DFT results

Task: estimate the r²SCAN+rVV10 result for the etch step (*Si)(*SiH)2SiH + H2(g) → (*SiH)2SiH2 + *SiH (H2 breaking the Si-Si back bond) on Si(110) with a monolayer of H (one on each outermost Si atom) (lateral cell size: 1.25 nm²).
Answer: Si-H distance at the transition state (a bond that the reaction forms, shorter of two) 1.75 Å, Si-H distance at the transition state (a bond that the reaction forms, longer of two) 2.15 Å, TS bond distance of the H–H bond cleaved in the reaction 0.89 Å, TS bond distance of the Si–Si bond cleaved in the reaction 3.08 Å and TS imaginary frequency (lower bound) 935 1/cm